crystal  space group  case  theory  remark  surface energy per unit area [J/m^2]
ZrTaN(210) surface  P4/nmm  -  PBEsol  -  2.48
Tm2NiSn6(041) surface  Cmmm  no spin  r2SCAN+rVV10  -  1.08
Na5GaGe2(101) surface  Ibam  -  r2SCAN  -  0.28
galena (PbS)  Fm-3m  (110) surface  r2SCAN+rVV10  -  0.47
Ca2IrO5(011) surface  Pnma  -  r2SCAN+rVV10  perhaps lowered by a distortion  1.15
Rb2Au5In3(101) surface  Ibam  -  r2SCAN  -  0.41
Pm2RhSi3(10-11) surface  P6/mmm  -  r2SCAN  -  1.50
Ca2Pt12Si7(3-2-11) surface  P-3  -  r2SCAN  -  1.18